DFT results

Crystal  Space group  System  Functional  Remark  Substitutional energy [eV]
ferroelectric orthorhombic ZrO₂  -  substitutional platinum on the zirconium site (Pt_Zr), 1 in 16  HSE06  -  9.99
W2SnS4Se2  P1  Te substituting for S (site 4 of 4), 1 in 16  rev-vdW-DF2  doubtful: it includes the strain energy of another functional's geometry  0.98
tetragonal N1 Ti1 V2  P4/nmm  substitutional zirconium on the titanium site (Zr_Ti), 1 in 8  r2SCAN  -  0.43
orthorhombic Ir1 Nb1  Pmma  substitutional tantalum on the niobium site (Ta_Nb) (site 1 of 2), 1 in 12  LDA  doubtful: it includes the strain energy of another functional's geometry  -0.12